Within r2SCAN+rVV10, the etch step (*N)SiF3 + HF(g) + NH3(g) → *NH + NH3(g) + SiF4(g) (HF breaking the last Si-N back bond, with NH3 as the proton's relay; once the site has reacted with 2 HF) on OH/NH-terminated β-Si3N4(0001) (6.0 OH/nm², 6.0 NH/nm²) (1.50 nm² supercell) (remark: the surface is metastable, as it has a lower form) is found to have a length of the new N-H bond in the product of 1.01 Å.